DFT results

compound & symmetry & case & theory & remark & result \\
\hline
the aqueous conversion of [Mn(C2H5O7P2)(OH)(H2O)3]⁻ (octahedral, quintet, ligand bound by 2 phosphoryl O, protonated at alcohol O and phosphoryl O) to [Mn(C2H5O7P2)(OH)(H2O)2]⁻ (square pyramidal, quintet, ligand bound by 2 phosphoryl O, protonated at alcohol O and phosphoryl O) & - & balanced by liquid water; ligand, in any protonation state: 1-hydroxyethane-1,1-diphosphonate & ωB97M-V/SMD//B3LYP-D4 with no outer waters & not checked against measurements & ΔG⦵ at 25 °C 11.8 kJ mol⁻¹ \\
a-InGaZnO (In:Ga:Zn = 2:1:2) & - & O atom (of those within 4 Å) whose 1s level changes most at an O vacancy (charge 0) & LAK with a full core hole on r2SCAN geometries & such values missed their lab check; a learned potential made the glass; some sites may ionize in a larger cell; some sites include a lasting rearrangement of the glass & mean O K-edge absorption onset over 27 sites (cross-section threshold 0.25 Mb, 1 eV broadening, calibrated to the measured ZnO peak) 531.80 eV; lowest site-resolved O K-edge NEXAFS onset (27 sites, threshold of 0.25 Mb, spectra broadened by 1 eV and calibrated to the experimental peak of ZnO) 530.98 eV; maximum O K-edge absorption onset over 27 sites (cross-section threshold 0.25 Mb, 1 eV broadening, calibrated to the measured ZnO peak) 532.45 eV; O K-edge onset std. dev. (1σ, 27 sites) 0.46 eV; mean O K-edge absorption onset over the 5 sites bonded to 2 In, 1 Ga and 1 Zn (cross-section threshold 0.25 Mb, 1 eV broadening, calibrated to the measured ZnO peak) 531.69 eV \\
Ti$_5$Si$_3$ & P6$_3$/mcm & interstitial Cr ($\mathrm{Cr_{i}}$) diffusion & RPBE on r2SCAN geometries & not checked against measurements & dissolution energy of Cr at the rate-limiting saddle point (reference: bulk chromium) 2.58 eV \\
amorphous In-Ga oxide (In:Ga = 2:1) & - & In atom (bonded to 5 O; to 6 O without the defect; 3.93 Å from the defect) at an O vacancy holding two H (charge 0; as two H on metals; the missing O was bonded to 2 In and 2 Ga; nearest metals In at 1.9 Å, Ga at 2.1 Å, In at 2.1 Å, Ga at 2.9 Å and Ga at 3.4 Å) & r2SCAN & such values missed their lab check, which had only other elements; a learned potential made the glass; includes a lasting rearrangement of the glass & C_Q(¹¹⁵In) 246 MHz; electric field gradient asymmetry parameter 0.23 \\
pre-reactive complex for the protonolysis reaction Ta(CH$_3$O)$_2$F$_3$ + CH$_3$OH → Ta(CH$_3$O)$_3$F$_2$ + HF in the gas phase & - & in the singlet electronic state & r2SCAN-D4//ωB97X-D3(BJ) & not checked against measurements & ΔH(298 K) relative to separated reactants -89.0 kJ mol⁻¹ \\
Mo$_3$Si & Pm-3n & N atoms randomly occupying interstitial sites, 6.2 defects per 100 lattice sites & PBEsol & - & DOS at E$_F$ 0.51 states/(eV atom) \\
a-Si$_3$N$_4$ with coverages of 4.3 nm⁻² for F and 4.3 nm⁻² for NH & - & etch step H(g) → H (on the site's neighbour N), with none of the surface's bonds parted (the first reaction of H• near the Si-N back bond (to *NH) of (*N)2(*NH)SiF), near the site: one N that starts bonded to H at 1.01, Si at 1.69 and Si at 1.71 Å, 1.16 nm² cell & RPBE//r2SCAN+rVV10 & not checked against measurements; one patch of a glass that a learned potential made; one site of one small amorphous model; the surface is metastable, as it has a lower form & energy change on adsorption of the intact reactant (negative if bound) 0.13 eV \\
diamond(100)-(2×1), with one H on each dimer atom, after replacing 11.9 H per nm² by Cl & - & reaction H(surface) + HCl(g) → Cl(surface) + H2(g), periodic surface cell, 1.01 nm² in area & r2SCAN+rVV10 & this method missed its lab check on metals & average reaction energy from zero to this coverage 1.50 eV; mean ΔE$_{rxn}$ from 7.9 nm⁻² up to this coverage 3.04 eV \\